Calculated properties

In the lab, SiC (6H, P63mc) shows a hole mass of 1 m_e (p-type, Hall measurements). When 8H-SiC [P63mc] (-1.5% uniaxial strain along [0001]) is calculated with DFT (LDA), the hole eff. mass (directional harmonic avg.) is 0.530 m_e, the strain-induced change in total energy is 4.019 meV/atom and the σ_uniaxial (tensile > 0) is -8.509 GPa.
When orthorhombic Ba3HfTi2O9 [No. 25] (+1.6% uniaxial strain along [010]) is calculated with DFT-r2SCAN (remark: doubtful), the hole eff. mass (directional harmonic avg.) is 1.297 m_e.
When orthorhombic AlB5N6 [No. 38] is calculated with r2SCAN+D3(BJ) (remark: doubtful), the hole eff. mass (directional harmonic avg.) is 1.134 m_e.
We ran r2SCAN+D3(BJ) on tetragonal Ga7AlP8 [No. 115] (+2.4% biaxial strain in the (001) plane) and found that its hole eff. mass (directional harmonic avg.) is 0.240 m_e, its strain-induced change in total energy is 10.38 meV/atom and its mean in-plane stress (negative in compression) is 3.364 GPa.
When orthorhombic Ta2O5 (tantala) [No. 59] (-1.5% uniaxial strain along [001]) is calculated with GLLB-SC, the hole eff. mass (directional harmonic avg.) is 2.191 m_e.
When monoclinic Zr2Se3S [No. 8] (+1% biaxial strain in the (100) plane, other dimensions held) is calculated with PBE+D3(BJ) (remark: doubtful: the gap is so narrow that the bands may be inverted), the hole eff. mass (directional harmonic avg.) is 0.410 m_e.
When an isolated sheet of AsSbSTe2 (+3% biaxial strain in its plane) is calculated with PBE+D3(BJ), the hole eff. mass (directional harmonic avg.) is 0.545 m_e, the strain-induced change in total energy is 14.84 meV/atom and the avg. in-plane σ_2D (tension > 0) is 2.509 N/m.
We ran DFT-PBEsol on Al2O3 [R3m] (+2.4% uniaxial strain along [0001], other dimensions held) and found that its hole eff. mass (directional harmonic avg.) is 0.765 m_e, its strain-induced change in total energy is 6.019 meV/atom and its σ_uniaxial (tensile > 0) is 8.981 GPa.